- aqueous cleavage of the Ge-O bond of Ge(OH)3-OSiH3 (a cluster model of SiGe's oxide) by two HF, 3 further explicit waters, etchant at 1 mol/L, its parts already together, associative path: LC-ωPBE-D3(BJ)/SMD//B3LYP-D4 (remark: this method missed its lab check; the change with temperature is unreliable) log10(k_Eyring/s⁻¹) per bond at 80 °C with 1 mol/L pre-associated etchant 3.5
- the aqueous oxidation of the Si-H bond of Si(GeH3)F2-H (a cluster model of SiGe) by H2O2, 3 further explicit waters, etchant at 1 mol/L, multistep oxidation: LC-ωPBE-D3(BJ)/SMD//B3LYP-D4 (remark: this method missed its lab check; the change with temperature is unreliable) common logarithm of the transition-state theory (TST) rate per bond per second in 1 molar etchant at 80 °C -5.3
- H3O⁺-assisted In–P bond oxidation by H2O2 in aqueous solution for the In(OH)2(H2O)-PH2 cluster model of InP, 3 further explicit waters, etchant at 1 mol/L, its parts already together, multistep oxidation: PBE0-D3(BJ)/SMD//B3LYP-D4 (remark: this method missed its lab check; the change with temperature is unreliable; the metal has fewer neighbors than in many solids, so may react far more easily than its film; the metal may hold too few waters; ωB97M-V's barriers on metals are below measured ones) log10(k_Eyring/s⁻¹) per bond at 80 °C with 1 mol/L pre-associated etchant -1.3
- aqueous-phase reaction between OH⁻ and SiH2(OH)–OSiH3 (hydrogen silsesquioxane cluster model) that breaks the Si–O bond, 3 further explicit waters, etchant at 1 mol/L, associative path: ωB97M-V/C-PCM//B3LYP-D4 (remark: this method missed its lab check; the change with temperature is unreliable) common logarithm of the transition-state theory (TST) rate per bond per second in 1 molar etchant at 80 °C 6.9
- Si-N bond breaking by HF(aq) plus H3O⁺(aq) in SiCN modeled as a Si(CH2SiH3)(OH)2-NHSiH3 cluster, 3 further explicit waters, etchant at 1 mol/L, its parts already together, associative path: r2SCAN-D4/SMD//B3LYP-D4 (remark: this method missed its lab check; the change with temperature is unreliable; ωB97M-V's Si-N barriers are far below those from measured etch rates) log10(k_Eyring/s⁻¹) per bond at 80 °C with 1 mol/L pre-associated etchant 7.6
- aqueous reaction of water with the GaAs model cluster Ga(OH)2(H2O)-AsH2 that breaks the Ga–As bond, 1 further explicit water, in pure water, hydrolysis: LC-ωPBE-D3(BJ)/SMD//B3LYP-D4 (remark: this method missed its lab check; the change with temperature is unreliable; the metal has fewer neighbors than in many solids, so may react far more easily than its film; the metal may hold too few waters; ωB97M-V's barriers on metals are below measured ones) common logarithm of the transition-state theory (TST) rate per bond per second in pure water at 80 °C 1.5, common logarithm of the transition-state theory (TST) rate per bond per second in pure water at 160 °C 2.2
- the aqueous cleavage of the Si-O bond of Si(CH3)3-OSiH3 (a cluster model of a low-k organosilicate) by HF2⁻ with NH4⁺, 3 further explicit waters, etchant at 1 mol/L, its parts already together, direct path with no adduct: LC-ωPBE-D3(BJ)/SMD//B3LYP-D4 (remark: this method missed its lab check; the change with temperature is unreliable) log10(k_Eyring/s⁻¹) per bond at 80 °C with 1 mol/L pre-associated etchant 0.0
- the aqueous cleavage of the Si-Si bond of SiH3-SiH3 (a cluster model of silicon) by water (helped by NH3), 3 further explicit waters, etchant at 1 mol/L, associative path: ωB97M-V/C-PCM//B3LYP-D4 (remark: this method missed its lab check; the change with temperature is unreliable) common logarithm of the transition-state theory (TST) rate per bond per second in 1 molar etchant at 80 °C -0.9
- aqueous cleavage of the B-O bond of [B(OH)F2-OSiH3]⁻ (a cluster model of borosilicate glass) by HF, 3 further explicit waters, etchant at 1 mol/L, dissociative path: ωB97M-V/C-PCM//B3LYP-D4 (remark: this method missed its lab check; the change with temperature is unreliable; rough, as its top isn't a saddle) common logarithm of the transition-state theory (TST) rate per bond per second in 1 molar etchant at 80 °C 0.7
- aqueous-phase reaction of HF2⁻ and NH4⁺ with the silicon cluster model Si(OH)3-SiH3 that breaks the Si–Si bond, 3 further explicit waters, etchant at 1 mol/L, its parts already together, associative path: LC-ωPBE-D3(BJ)/SMD//B3LYP-D4 (remark: this method missed its lab check; the change with temperature is unreliable) log10(k_Eyring/s⁻¹) per bond at 80 °C with 1 mol/L pre-associated etchant -3.4
- the aqueous cleavage of the Ge-Ge bond of GeH2(GeH3)-GeH3 (a cluster model of germanium) by OH⁻ with N(CH3)4⁺, 3 further explicit waters, etchant at 1 mol/L, its parts already together, direct path with no adduct: LC-ωPBE-D3(BJ)/SMD//B3LYP-D4 (remark: this method missed its lab check; the change with temperature is unreliable; ωB97M-V's barriers for Ge and SiGe are far above those from measured etch rates) log10(k_Eyring/s⁻¹) per bond at 80 °C with 1 mol/L pre-associated etchant -4.5
- the aqueous cleavage of the Si-O bond of Si(OSi(OH)3)2(OH)-OSi(OH)3 (a cluster model of SiO2) by HF, 3 further explicit waters, etchant at 1 mol/L, associative path: PBE0-D3(BJ)/SMD//B3LYP-D4 (remark: this method missed its lab check; the change with temperature is unreliable) common logarithm of the transition-state theory (TST) rate per bond per second in 1 molar etchant at 80 °C 2.0
- HF-assisted Si-O hydrolysis step in aqueous etching of SiO2 (modeled by the Si(OH)F2-OSiH3 cluster), 3 further explicit waters, etchant at 1 mol/L, associative path: LC-ωPBE-D3(BJ)/SMD//B3LYP-D4 (remark: this method missed its lab check; the change with temperature is unreliable) common logarithm of the transition-state theory (TST) rate per bond per second in 1 molar etchant at 80 °C 3.1
- aqueous cleavage of the Si-O bond of Si(OH)-O at a corner of the cube Si8O12, whose other corners bear H (a cluster model of SiO2) by OH⁻, 3 further explicit waters, etchant at 1 mol/L, associative path: PBE0-D3(BJ)/SMD//B3LYP-D4 (remark: this method missed its lab check; the change with temperature is unreliable) common logarithm of the transition-state theory (TST) rate per bond per second in 1 molar etchant at 80 °C 1.8
- reaction in which aqueous F⁻ cleaves the Si-Cl bond of Si(OH)3-Cl, 3 further explicit waters, etchant at 1 mol/L, associative path: PBE0-D3(BJ)/SMD//B3LYP-D4 (remark: this method missed its lab check; the change with temperature is unreliable) common logarithm of the transition-state theory (TST) rate per bond per second in 1 molar etchant at 80 °C 6.7
- Sc-O bond breaking by HF(aq) plus H3O⁺(aq) in Sc2O3 modeled as a Sc(OH)2(H2O)-OSc(OH)2(H2O) cluster, 3 further explicit waters, etchant at 1 mol/L, its parts already together, a path on which the metal first binds the new group: r2SCAN-D4/SMD//B3LYP-D4 (remark: this method missed its lab check; the change with temperature is unreliable; the metal has fewer neighbors than in many solids, so may react far more easily than its film; the metal may hold too few waters; ωB97M-V's barriers on metals are below measured ones; forms with a further bridge, which can be much lower, were left out) log10(k_Eyring/s⁻¹) per bond at 80 °C with 1 mol/L pre-associated etchant 5.2